DFT results

gas-phase reaction AlCl2(NEtMe) → AlCl(NEtMe) + Cl by PBE0-D3(BJ) (remark: not checked against measurements) => BDE at 298 K 481.1 kJ/mol, reaction entropy change at 298 K, 1 bar 130 J/(mol K)
reaction of adsorbed Cp with adsorbed atomic O to form adsorbed cyclo[CCHCHCHCH] and adsorbed OH on Ru(101̄1) by RPBE//rev-vdW-DF2 => reaction barrier referenced to the separately adsorbed reactants 1.44 eV
Ir(CH₂CHCH₂)₃(ads) → Ir(CH₂CHCH₂)₂(ads) + CH₂CHCH₂(ads) on Ir(111) by optB88-vdW//rev-vdW-DF2 (remark: the same calculation in rev-vdW-DF2 missed its lab check; only an estimate, as no saddle converged) => activation barrier relative to the adsorbed reactant 0.25 eV, apparent activation energy relative to the gas-phase reactant -1.16 eV
P substituting for Co at the coincidence interface of Si-terminated CoSi2(111) with Si-terminated 3C-SiC(111), substituting on the most open Co site, one solute atom per 1.10 nm², matched at 9:13 surface cells, rotated by 13.9°, SiC strained by 1.5% and 1.5% by DFT (r2SCAN) (remark: not checked against measurements; an idealized interface, with no sites tried inside the SiC) => segregation energy from substitutional solution in the CoSi₂ bulk (negative when the solute is bound) 0.28 eV
bare GaAs(110), reaction Bi (adatom) + As (top layer) → Bi (top layer) + As (adatom) (an adatom's exchange into the top layer), surface cell area 1.35 nm² by transition-state theory on r²SCAN+rVV10 (remark: not checked against measurements; a lower path may exist) => common logarithm of the reaction rate constant over the barrier (s⁻¹) at T = 400 °C 0.7, common logarithm of the reaction rate constant over the barrier (s⁻¹) at T = 550 °C 2.8, common logarithm of the reaction rate constant over the barrier (s⁻¹) at T = 700 °C 4.3
W in place of one N atom 0.8 Å below the N-terminated ε-TaN(10-11) surface, W shifts off the site during geometry optimization by BEEF-vdW on rescaled rev-vdW-DF2 geometries (remark: the same calculation in rev-vdW-DF2 missed its lab check on pure metals; reference state: metastable, as a structure with a displaced host atom lies over 1 eV lower) => segregation energy E_seg with respect to the same type of site at a depth of 4.8 Å (negative if this site is favoured) -6.20 eV
h-BN (monolayer, free-standing), defect: CH₃_N by hybrid DFT (HSE06) (remark: the same atoms are lower as another defect; such sites, shapes and spins missed their lab check) => spin magnetic moment per supercell, charge state +2 0.0 μ_B, spin magnetic moment per supercell, charge state +1 1 μ_B, spin magnetic moment per supercell, charge state 0 0.0 μ_B, spin magnetic moment per supercell, charge state -1 1 μ_B, spin magnetic moment per supercell, charge state -2 0.0 μ_B
m-hafnia, Cr_Hf defect, charge -1, spin 3/2, about C1 symmetry, nucleus: O with 1 Cr at 2.04 Å and 2 Hf at 2.05 to 2.12 Å, 2.04 Å from the atom with the most spin by hybrid DFT (HSE06) => principal component of A(¹⁷O) with the smallest absolute value 1.87 MHz, ¹⁷O HFC principal value Aii (second largest in magnitude) 3.11 MHz, ¹⁷O A-tensor eigenvalue of largest magnitude 6.33 MHz, core correction A1c to the ¹⁷O Fermi-contact hyperfine coupling -0.24 MHz
amorphous InZnO_x (In/Zn = 1/5), In atom (neighbours O at 2.10, 2.10, 2.11, 2.14 and 2.16 Å; nearest metal Zn at 2.94 Å; 4.99 Å from the defect) at an O vacancy (charge +1; the missing O was bonded to 2 In and 2 Zn; nearest metals In at 2.0 Å, Zn at 2.1 Å, In at 2.5 Å, Zn at 2.6 Å and Zn at 3.4 Å) by HSE06 on r²SCAN geometries (remark: a learned potential made the glass; it may ionize in a larger cell; this form is never the stable one in HSE06) => s-projected atomic spin population (PAW sphere) 0.005 electrons, α minus β p-electron population in the atom's PAW sphere 0.004 electrons, l = 2 spin population in the atom's PAW augmentation sphere 0.001 electrons
aqueous Mo-O scission with H₂PO₄⁻ as the etching species (MoO₂(OH)-OMoO₂OH cluster for MoO₃), 3 additional explicit water molecules, 1 M etchant, pathway in which the metal first binds the incoming group by ωB97M-V/SMD//B3LYP-D4 (remark: this method missed its lab check; the vibrations don't confirm a saddle; the metal has fewer neighbors than in many solids, so may react far more easily than its film; the metal may hold too few waters; ωB97M-V's barriers on metals are below measured ones; forms with a further bridge, which can be much lower, were left out) => effective activation Gibbs energy at 25 °C (maximum rise above the lowest preceding minimum, reactants included) 34.9 kJ/mol, log10 of the Eyring rate constant per bond (s⁻¹) at 25 °C and 1 M etchant 6.7
SbClI + Cl⁻ channel of DEA to gaseous SbCl₂I by PBE0-D3(BJ)//ωB97X-D3(BJ) (remark: not checked against measurements) => minimum energy thermochemically required for the reaction at 0 K -0.25 eV
NH3 adsorbed on Si(100)-(2×1), with one Cl on each dimer atom, coverage 0.85 per nm², intact by RPA@PBEsol//r²SCAN+rVV10 (remark: not checked against measurements) => energy of adsorption, negative when adsorption is favorable -0.09 eV
Sc5Pt9Si7 [P-6], r2SCAN structure by LAK => ρλ along the a axis at constant λ 99.9 ×10⁻¹⁶ Ω m², c-axis ρ₀λ figure of merit in the constant-mean-free-path approximation 42.7 ×10⁻¹⁶ Ω m², ρλ product (constant mean free path, from the direction-averaged conductivity) 69.1 ×10⁻¹⁶ Ω m²
MoBr₄ on the (110) surface of molybdenum precovered with 5.3 bromine atoms per nm², 1.12 nm² surface supercell by optB88-vdW//rev-vdW-DF2 (remark: the same calculation in rev-vdW-DF2 missed its lab check on clean surfaces; it may split as it lands) => Ead (negative = bound) -3.40 eV
amorphous Al2O3, reaction Al-O + HCl → Al-Cl + H-O of one molecule with one Al-O bond, lowest found in a search over such bonds by rev-vdW-DF2 on r²SCAN+rVV10 geometries (remark: the same calculation in r2SCAN+rVV10 missed its lab check on reaction energies; a learned potential made the glass; the search is unsure in glasses with a metal; the attacked bond doesn't fully break) => energy of the product minus that of the free molecule plus the empty glass -0.31 eV
gas-phase reaction SiH3(hmds) → SiH3 + hmds, hmds: bis(trimethylsilyl)amido by a collision-limit estimate on r²SCAN-D4//PBE0-D3(BJ) (remark: not checked against measurements) => log10 of an upper bound on the high-pressure rate constant in s⁻¹ at 200 °C -25.8, log10 of an upper bound on the high-pressure rate constant in s⁻¹ at 300 °C -17.9, log10 of an upper bound on the high-pressure rate constant in s⁻¹ at 400 °C -12.4
AlHF₂_ads → AlHF_ads + F_ads on aluminum-terminated RuAl(100) by harmonic transition-state theory on rev-vdW-DF2 (remark: this method missed its lab check on barriers) => 200 °C forward rate constant, log10(k/s⁻¹) 3.4, 300 °C forward rate constant, log10(k/s⁻¹) 5.1, 400 °C forward rate constant, log10(k/s⁻¹) 6.2, log10 of the reverse rate constant in s⁻¹ at 300 °C, per site at unit coverages 8.6, reactive sticking coefficient at 300 °C (log10) 0.0
molybdenum mononitride [Pnma, orthorhombic], Ru_N defect by DFT (r2SCAN) (remark: not checked against measurements; the perfect host can distort, which makes this less sure) => heat of solution of ruthenium (references: bulk Ru, N₂) 7.03 eV
F interstitial at the coincidence-site-lattice interface between RuAl(110) and N-terminated TiN(111), areal solute density 1/1.64 nm⁻², commensurate 13:21 surface cells, θ = 11.3°, ε(TiN) = 1.7%, -1.2% by DFT (r2SCAN) (remark: not checked against measurements; an idealized interface, with no sites tried inside the TiN; a lower, rearranged form isn't counted; the host has moments that may be an artifact) => fracture-surface segregation energy of an interstitial solute relative to bulk RuAl, solute on the RuAl side (negative if bound) -4.50 eV
W [Im-3m], interstitial W, W-W dumbbell on W's site, oriented about ⟨1-22⟩ by DFT (r2SCAN) => Ω_rel (supercell size: 108 sites) 26.6 Å^3, vibrational entropy of formation 11.3 k_B, Bader charge of the W interstitial -0.31 e
the reaction MoO2Br* → MoO2* + Br* on Si-terminated hexagonal MoSi2(10-11) by rev-vdW-DF2 => d(Mo–Br) at the transition state for the bond being cleaved 3.43 Å, imaginary frequency of the transition state (magnitude, rigid slab) 58 1/cm, Bader charge on the adsorbate in the transition state (net) -2.29 e, ΔZPE‡ (forward) -0.01 eV
CNH* dissociation to NH* + C* on MnP-type RhSi(011) (Si termination, b < a < c setting) by RPBE//rev-vdW-DF2 (remark: not checked against measurements) => reaction energy with each species adsorbed separately 1.34 eV
Al(CH3)3 adsorbed on Al-terminated θ-CuAl2(001) precovered with 2.2 hfac per nm², 1.83 nm² cell, hfac: hexafluoroacetylacetonate by r²SCAN+rVV10//rev-vdW-DF2 (remark: the same calculation in rev-vdW-DF2 missed its lab check on clean surfaces; the layer rearranges into a lower form than its reference; the search may have missed a lower arrangement of the layer) => Ead (negative = bound) -0.64 eV
(101)-oriented α-cristobalite SiO₂ with 4.9 single surface silanol groups per square nanometer, etch step (*CH2)SiF2(CH3) + HF(g) → *CH3 + SiF3(CH3)(g) (HF breaking the last Si-C back bond), 1.63 nm² supercell by HSE06-D3(BJ)//r²SCAN+rVV10 with a ωB97M-V cluster correction (remark: not checked against measurements) => pre-reaction adsorption energy (negative = favorable) -0.60 eV, net energy change from isolated reactants to isolated products -1.10 eV, ΔE (separated reactants → adsorbed products) -1.48 eV, desorption energy of the gas-phase product 0.38 eV